crystal; system; theory; remark; C_Q(¹⁷O) [MHz]
amorphous In-Zn-O with In:Zn = 2:1; O atom (bonded to 2 In and 2 Zn at 2.01 to 2.25 Å), defect-free, quenched sample 5; LAK on r2SCAN geometries; "such values missed their lab check; a learned potential made the glass"; 1.19
amorphous Ga-Zn-O with Ga:Zn = 5:1; O atom (bonded to 2 Ga and 1 Zn at 1.83 to 2.01 Å), defect-free, quenched sample 8; r2SCAN with semicore states; "such values missed their lab check; a learned potential made the glass"; 2.99
amorphous Ga-Zn-O with Ga:Zn = 2:1; "O atom (bonded to 3 Ga; 2.42 Å from the defect) at an O vacancy (charge 0; the missing O was bonded to 3 Ga; nearest metals Ga at 1.4 Å, Ga at 1.9 Å, Ga at 2.7 Å, Zn at 3.2 Å and Ga at 3.5 Å)"; LAK on r2SCAN geometries; "such values missed their lab check; a learned potential made the glass"; 4.65
amorphous In-Ga-Zn oxide (In:Ga:Zn = 3:2:1); "O atom (bonded to 2 In, 1 Ga and 1 Zn; 2.76 Å from the defect) at an O vacancy holding one H (charge -1; as H on metal; the missing O was bonded to 1 In, 1 Ga and 1 Zn; nearest metals In at 1.9 Å, Ga at 2.0 Å, Zn at 2.4 Å, In at 2.5 Å and Ga at 3.0 Å)"; LAK on r2SCAN geometries; "such values missed their lab check; a learned potential made the glass; it may ionize in a larger cell; metals trap two of the electrons, and in HSE06 such forms are almost never as stable as charge +1; includes a lasting rearrangement of the glass"; -2.86